Simulation summary

When a Ge self-interstitial in zinc-blende Si₀.₅Ge₀.₅ (atomically ordered alloy, net magnetization 0 μB/cell (q = +2), 1 μB/cell (q = +1)) is calculated with HSE (remark: one charge is never the lowest (negative U); such barriers missed their lab check, and real ones can be far lower), the Marcus barrier for conduction-band electron capture by the +2 charge state is 0.11 eV and the activation barrier for capture of a hole at charge +1, Marcus model is 1.52 eV.
We ran DD-r2SCAN on a Nb-on-Ga substitution in wurtzite GaN (space group P6₃mc) (μ_tot(q = +2) = 0 μB, μ_tot(q = +1) = 1 μB) (remark: such barriers missed their lab check, and real ones can be far lower) and found that its Marcus barrier for conduction-band electron capture by the +2 charge state is 0.08 eV, its classical hole-capture energy barrier from the crossing of the configuration-coordinate curves, initial charge +1 is 1.31 eV and its activation barrier for capture of a hole at charge +1, Marcus model is 1.27 eV.
We ran DD-r2SCAN on the C–vacancy pair in diamond cubic Si (space group Fd3̄m) (μ_tot(q = 0) = 0 μB, μ_tot(q = -1) = 1 μB) (remark: the spin is unsure; may be a broken-symmetry spin state; such barriers missed their lab check, and real ones can be far lower) and found that its Marcus barrier for conduction-band electron capture by the 0 charge state is 0.40 eV and its activation barrier for capture of a hole at charge -1, Marcus model is 0.58 eV.
We ran HISS on a Be-on-C substitution in 4H-SiC (space group P6₃mc) (C(k) site, total magnetization 0 μ_B (q = +4) and 1 μ_B (q = +3)) (remark: it has rearranged away from the named sites; an unsure charge correction; such barriers missed their lab check, and real ones can be far lower) and found that its Marcus barrier for conduction-band electron capture by the +4 charge state is 1.95 eV, its classical hole-capture energy barrier from the crossing of the configuration-coordinate curves, initial charge +3 is 0.13 eV and its activation barrier for capture of a hole at charge +3, Marcus model is 0.12 eV.
We ran HISS on a S-on-O substitution in alpha-quartz SiO₂ (space group P3₂21) (μ_tot(q = +2) = 0 μB, μ_tot(q = +1) = 1 μB) (remark: it has rearranged away from the named sites; the same atoms are lower as another defect; a lower electronic state was found; one vibration describes it poorly; such barriers missed their lab check, and real ones can be far lower) and found that its Marcus barrier for conduction-band electron capture by the +2 charge state is 2.00 eV, its classical hole-capture energy barrier from the crossing of the configuration-coordinate curves, initial charge +1 is 0.77 eV and its activation barrier for capture of a hole at charge +1, Marcus model is 0.51 eV.
When interstitial C in monoclinic HfO2 (space group P21/c) (net spin 1 μB at charge +1 and 0 μB at charge 0) is calculated with DD-r2SCAN (remark: the host also self-traps holes; such barriers missed their lab check, and real ones can be far lower), the activation barrier for capture of a hole at charge 0, Marcus model is 1.08 eV.
We ran HSE on interstitial O in α-Al2O3 (space group R-3c) (net spin 2 μB at charge +2 and 1 μB at charge +1) (remark: the same atoms are lower as another defect; the spin is unsure; from an extrapolated curve; such barriers missed their lab check, and real ones can be far lower) and found that its activation barrier for capture of a hole at charge +1, Marcus model is 0.28 eV.
When S on O's site in bixbyite In2O3 (space group Ia-3) (net spin 0 μB at charge +4 and 1 μB at charge +3, in a metastable form at charge +4) is calculated with r²SCAN (remark: the same atoms are lower as another defect; one charge is never the lowest (negative U); one vibration describes it poorly; one charge would lose its carrier to a band; the carrier changes its orbital on the way; the host also self-traps holes; from an extrapolated curve; such barriers missed their lab check, and real ones can be far lower), the activation barrier for capture of a hole at charge +3, Marcus model is 1.01 eV.
We ran HISS on an Os-on-Si substitution in β-Si₃N₄ (total magnetic moment 2 μB for q = -4 and 1 μB for q = -5, metastable configuration at q = -4) (remark: one charge is never the lowest (negative U); an unsure charge correction; such barriers missed their lab check, and real ones can be far lower) and found that its Marcus barrier for conduction-band electron capture by the -4 charge state is 0.36 eV.
When a Zr monovacancy in monoclinic ZrO₂ (space group P2₁/c) (total magnetic moment 0 μB for q = -2 and 1 μB for q = -3, metastable configuration at q = -2) is calculated with HSE (remark: one charge is never the lowest (negative U); one vibration describes it poorly; the host also self-traps holes; from an extrapolated curve; such barriers missed their lab check, and real ones can be far lower), the activation barrier for capture of a hole at charge -3, Marcus model is 0.17 eV.